a (110)-oriented CuBi$_{3}$O$_{6}$ surface in P2/m (12.6 Å slab) was studied in vdW-DF3-opt2 (remark: doubtful: it includes the strain energy of another functional's geometry), where its surface energy equals 0.57 J/m2.
Within vdW-DF, a (001)-oriented BaIrGe surface in P2$_{1}$3 (6.7 Å slab) (remark: doubtful: it includes the strain energy of another functional's geometry) is found to have a surface energy of 0.95 J/m2.
Within PBEsol, a (010)-oriented monoclinic RhBi$_{2}$ surface (10.2 Å slab) is found to have a surface energy of 0.85 J/m2.
a (11$\bar{2}$0)-oriented LaIrAl$_{2}$ surface in R3m (10.9 Å slab) was studied in vdW-DF3-opt2 (remark: doubtful: it includes the strain energy of another functional's geometry), where its surface energy equals 1.39 J/m2.